First-principles data

r2SCAN meta-GGA run on tetragonal BaTiO3, C replacing Ba (C(Ba)) (remark: the perfect host is probably unstable at 0 K) finished: distance between C and its nearest neighbor O in the +2 charge state = 1.29 Å, carbon displacement from the lattice site in the +2 charge state = 1.69 Å, distance between C and its nearest neighbor O in the 0 charge state = 1.37 Å, carbon displacement from the lattice site in the 0 charge state = 1.30 Å
one-shot HSE06 on r²SCAN+rVV10 orbitals and geometries run on a free-standing (11-20) film of 10 cation layers cut from wurtzite (P63mc) GaN, with 4 H2O taken up on each face per 29 Å² cell (remark: not checked against measurements; some molecules are loosely bound and turn easily; sensitive to the arrangement of H; the k-mesh can miss a band edge) finished: IP (average of both sides) = 6.12 eV, EA (average of both surfaces) = 2.56 eV, calculated band-gap energy (counting any surface states) = 3.55 eV
PBE0-D3(BJ)//ωB97X-D3(BJ) run on the gas-phase ligand exchange Rh(cod)Cp + Al(CH3)3 → Rh(CH3)(cod) + Al(CH3)2Cp, cod: 1,5-cyclooctadiene (remark: not checked against measurements) finished: ΔHTS (298 K, singlet, step 1 of 2, vs. separated reactants) = 59.1 kJ mol⁻¹
transition-state theory on r²SCAN+rVV10 run on amorphous Al2O3 with 7.2×10¹⁴ OH/cm², reaction [C6H6N]* + Mo(cht)(CO)3 → [C6H6N]Mo(cht)(CO)2* + CO (Mo(cht)(CO)3 = tricarbonyl(cycloheptatriene)molybdenum) at a full inhibitor layer of aniline (bound by aniline + OH* → C6H6N* + H2O; 4.5 per nm²), 1.11 nm² surface unit cell, gas-phase pressure of 10 Pa (remark: not checked against measurements; from a constrained structure, not a true saddle; one patch of a glass that a learned potential made; the slab has a lower form; with estimated vibrations) finished: Arrhenius activation energy of the surface reaction starting from the adsorbed state at 250 °C = 5.77 eV, log10(A / s⁻¹) for the reaction from the adsorbed state at 250 °C = 11.8, log10(k/s⁻¹) from the adsorbed state at 250 °C = -43.8, log10 of the reaction probability per impingement at T = 250 °C = -57.2
r²SCAN+rVV10 run on Si(100)-(2×1), with one H on each dimer atom, etch step (*Si)2(*SiH)SiF + HF(g) + H2O(g) → (*Si)(*SiH)SiF2 + *SiH + H2O(g) (HF breaking the Si-Si back bond, with H2O as the proton's relay; biaxially strained by -2%), 1.14 nm² cell (remark: the saddle covers only a later part of the step) finished: zero-point vibrational energy (ZPVE) correction to the barrier height from the adsorbed state = -0.09 eV, ΔZPE (separated reactants → TS) = 0.07 eV
PBEsol with spin-orbit coupling run on two-dimensional SnSe monolayer with the SnS-type lattice, +1% in-plane biaxial strain, relaxed starting from a polar phase (remark: not checked against measurements) finished: valence band maximum relative to the vacuum above (at 0.80 of the way from Γ to X) = -4.296 eV, conduction band minimum relative to the vacuum above (at 0.84 of the way from Γ to X) = -3.599 eV
ωB97M-V//r²SCAN+rVV10 run on amorphous SiO2 with 4.1 OH per nm², reaction [C4H12NSi]* + Ru(chd)(CO)3 → [C4H12NSi]Ru(chd)(CO)2* + CO (Ru(chd)(CO)3 = tricarbonyl(1,3-cyclohexadiene)ruthenium) at a full inhibitor layer of bis(dimethylamino)dimethylsilane (bound by SiMe2(NMe2)2 + H* → SiC4H12N* + C2H7N; 2.1 per nm²), less one molecule per cell,, 1.45 nm² cell (remark: not checked against measurements; one patch of a glass that a learned potential made; the reference layer relaxed to a lower form; the slab has a lower form) finished: final-state energy with products adsorbed, relative to reactants at infinite separation = 0.23 eV, ΔE, separated reactants → separated products = 0.41 eV
DFT (PBEsol) run on Ge(100)-(2×1):H,OH (one of each per dimer, OH at the same end of every dimer in a row), band of the antisymmetric C-H stretch of CH3 bonded to Si (6 modes per cell) at the reacting site after the step O-H* + SiMe3(NMe2) → O-SiMe3* + HNMe2, in-plane cell area of 1.3 nm² (remark: the product may have lower forms) finished: harmonic freq. (intensity-weighted avg.) = 3032 cm⁻¹
B3LYP-D4/C-PCM with no outer waters run on [Zr(OH)5(H2O)]− in water, distorted octahedral singlet complex finished: shortest Zr–OH bond length = 2.047 Å, greatest zirconium–oxygen distance to coordinated OH⁻ = 2.099 Å, Zr–OH2 bond length = 2.427 Å
HSE06 (partly with r²SCAN force constants) + T-matrix and Boltzmann transport run on monoclinic HfO2 (No. 14), Si replacing Hf (Si(Hf)), defect charge -2, conc. 1E20 cm-3, w/o free-carrier scattering, directional avg. (remark: the same calculation in r2SCAN missed its lab check on dopants that give free carriers; the defect's scattering is probably a little low; the host's anharmonic force constants fit less well than usual) finished: lattice thermal conductivity κL at 200 K = 15.6 W/m·K, lattice thermal conductivity κL at 400 K = 8.25 W/m·K, lattice thermal conductivity κL at 600 K = 5.80 W/m·K
LAK on r²SCAN geometries run on amorphous indium gallium zinc oxide with an atomic ratio of In:Ga:Zn = 3:1:1, O atom (bonded to 1 In and 2 Ga at 1.83 to 2.16 Å), defect-free, melt-quenched sample 1 (remark: such values missed their lab check; a learned potential made the glass) finished: electric quadrupole coupling constant C_Q of the O-17 nucleus = 4.85 MHz
ωB97X-D3(BJ) run on gaseous W(CO)4(OH2)⁺, doublet, cation of: aquatetracarbonyltungsten finished: highest Hirshfeld spin population on one carbonyl ligand = 0.17, Hirshfeld spin population on the aqua ligand = 0.01
ωB97M-V//ωB97X-D3(BJ) run on the gas-phase dissociation Cu(dmap)⁺ → Cu⁺ + dmap, dmap: 1-dimethylamino-2-propoxo (remark: not checked against measurements) finished: reaction energy for dissociation at 0 K = 3.77 eV
r²SCAN+rVV10 run on bare TiN(100), reaction InCp → In* + C5H5* (InCp = (cyclopentadienyl)indium), 1.16 nm² cell (remark: this method missed its lab check on barriers; a lower path may exist; its electronic state is in doubt) finished: ΔE‡ (from the adsorbed state) = 0.38 eV
r2SCAN meta-GGA run on extra Mo atom in OSG (SiCOH) with a CH3:Si ratio of 1:3, net charge 0, mean of the cells (remark: the glass is a bond-switching model) finished: Mo Bader charge, initial configuration of migration = 0.99 e, net spin moment at the start of migration = 4 μB, first-neighbor distance of Mo at the starting point of the migration path = 1.72 Å, lattice strain energy of the amorphous network before the migration jump = 5.09 eV
ωB97X-D3(BJ) run on gaseous FeCpCl(CO), name: carbonylchloro(cyclopentadienyl)iron (remark: a ground state's spin is unsure) finished: shortest distance from the central iron atom to a ligand carbon atom = 1.837 Å, max. central atom-ligand distance d(Fe-C) = 2.196 Å, d(Fe–Cl) = 2.184 Å, angle between the Fe–C and Fe–Cl bonds = 94 degrees, C–Fe–Ct angle (Ct = cyclopentadienyl centroid) = 133 degrees, Cl–Fe–Ct angle (Ct = cyclopentadienyl centroid) = 133 degrees